- ZrTi3Nb3 (space group P21/m), (110) surface, 7.7 Å film: DFT (PBEsol) surface energy 2.15 J/m2
- monoclinic SnMoSe3Te (space group Pm): HSE06 hybrid DFT theoretical band gap 0.00 eV
- cubic Ti2NbSn (space group Fm-3m), Ti_Sn[0] center, 32-atom cell: DFT (PBEsol) density of states within about 0.4 eV of the Fermi level 0.967 states/eV per atom
- orthorhombic La2RuFeSi4 (space group Amm2): DFT (PBEsol) volume 18.1 Å³/atom
- tetragonal Ta3Mo5 (space group P4/mmm): r²SCAN+SOC density of states within about 0.4 eV of the Fermi level 0.546 states/eV per atom
- trigonal Pd2Te3 (space group P-3m1): r2SCAN meta-GGA lattice constant a 4.114 Å, lattice constant c 16.14 Å
- SnGeO4 (space group Pmmm): r2SCAN meta-GGA theoretical smallest direct gap 1.576 eV
- tetragonal Sr8Ca (space group I4/mmm), (101) slab, 10.6 Å film: TASK theoretical band gap 0.00 eV
- SnGe2 (space group I41/amd), (001) surface, 4.5 Å film, hydrogen-capped: HSE06 hybrid DFT (remark: doubtful: it includes the strain energy of another functional's geometry) surface energy relative to the bulk and H2 molecules 0.429 J/m²
- rhombohedral Mg2STe (space group R3m), V_Mg[0] center (next to 1 S and 3 Te), 64-atom cell, from the pure elements: HSE06 hybrid DFT (remark: doubtful: it includes the strain energy of another functional's geometry) defect formation energy 3.96 eV
- BaCrO4 (space group I41/amd), (110) surface, 8.3 Å film: r2SCAN meta-GGA ionization energy 7.07 eV
- Hägg carbide (Fe5C2), (001) slab, 4.9 Å film: PBEsol+DMFT theoretical band gap 0.00 eV
- monoclinic Cd5S3Se2 (space group C2): evGW@r²SCAN theoretical widest gap near the Fermi level 1.674 eV, theoretical gap between filled and empty levels 1.674 eV
- rhombohedral CoPt2Ni2 (space group R3m), (11-20) slab, 9.2 Å film: BEEF-vdW (remark: doubtful: it includes the strain energy of another functional's geometry) surface energy 1.87 J/m2
- trigonal VHfTaC3 (space group P3m1), Vac_V[0] center (site 1 of 2), 48-atom cell: DFT (PBEsol) density of states within about 0.4 eV of the Fermi level 0.329 states/eV per atom
- cubic AgAl7 (space group Fm-3m), Pd_Ag center, 1 in 4: WC density of states within about 0.4 eV of the Fermi level 0.368 states/eV per atom